According to DFT (PBE), KLaZr₂O₆ [Pmma, No. 51] has a computed bandgap of 3.38 eV. According to DFT (PBE), GaGe [F-43m] (on the lattice of SnGe) has an average nearest-neighbour interatomic distance of 2.687 angstrom and an average nearest-neighbor distance at the 4-coordinate Ga site of 2.687 angstrom.